Computed values

[PBEsol on HSE06 geometries] zincite (ZnO), complex formed by F at the O position and the Zn vacancy (F(O)–V(Zn)), charge +1, spin 1, about Cs symmetry, nucleus: Zn with 4 O at 1.94 to 2.01 Å, 2.01 Å from the atom with the most spin, mean of 2 alike, the higher in isotropic coupling's size of 2 such: quadrupole coupling eQVzz/h of ⁶⁷Zn = 11.2 MHz, net spin on the atom (in its Voronoi cell) = 0.017 electrons
[DD-PBE0 on HSE06 geometries] InGaZnO4 (#10), complex formed by N at the O position and a Zn-on-Ga antisite defect (N(O)–Zn(Ga)), Ga and Zn ordered in rows, charge +3, spin 1/2, on the O site with 1 Ga and 3 In at a mean 2.15 Å, about C1 symmetry, nucleus: Zn with 4 O at 1.94 to 2.19 Å, 3.01 Å from the atom with the most spin: quadrupole coupling eQVzz/h of ⁶⁷Zn = 28.2 MHz, net spin on the atom (in its Voronoi cell) = 0.013 electrons
[HSE] c-Si, complex formed by a substitutional Zn dopant and F at an interstitial site (Zn(Si)–F(i)), charge 0, spin 1/2, about Cs symmetry, nucleus: Zn with 1 F at 2.07 Å and 3 Si at 2.32 to 2.51 Å, part of the defect, 2.51 Å from the atom with the most spin: quadrupole coupling eQVzz/h of ⁶⁷Zn = -48.9 MHz, field-gradient asymmetry η = 0.62, net spin on the atom (in its Voronoi cell) = 0.129 electrons, net s spin on the atom (in its PAW sphere) = -0.004 electrons, net p spin on the atom (in its PAW sphere) = 0.067 electrons, net d spin on the atom (in its PAW sphere) = 0.007 electrons
[DD-PBE0 on HSE06 geometries] monoclinic Ga2O3, Zn at the Ga position (Zn(Ga)), charge 0, spin 1/2, on the Ga site with 4 O at a mean 1.84 Å, about Cs symmetry, nucleus: Zn with 4 O at 1.89 to 2.02 Å, part of the defect, 2.02 Å from the atom with the most spin: quadrupole coupling eQVzz/h of ⁶⁷Zn = 27.6 MHz, net spin on the atom (in its Voronoi cell) = 0.013 electrons
[HSE] 4H-SiC (P63mc), Zn on Si's site, 4H polytype, charge -1, spin 1/2, on the hexagonal site of Si, about Cs symmetry, nucleus: Zn with 4 C at 2.00 to 2.17 Å, part of the defect, 2.17 Å from the atom with the most spin: quadrupole coupling eQVzz/h of ⁶⁷Zn = 45.9 MHz, field-gradient asymmetry η = 0.07, net spin on the atom (in its Voronoi cell) = 0.075 electrons, net s spin on the atom (in its PAW sphere) = -0.007 electrons, net p spin on the atom (in its PAW sphere) = 0.045 electrons, net d spin on the atom (in its PAW sphere) = 0.032 electrons
[r2SCAN on HSE06 geometries] wurtzite GaN, Zn at the Ga position (Zn(Ga)), charge 0, spin 1/2, about Cs symmetry, nucleus: Zn with 4 N at 1.98 to 2.15 Å, part of the defect, 2.15 Å from the atom with the most spin: quadrupole coupling eQVzz/h of ⁶⁷Zn = 31.0 MHz, net spin on the atom (in its Voronoi cell) = 0.032 electrons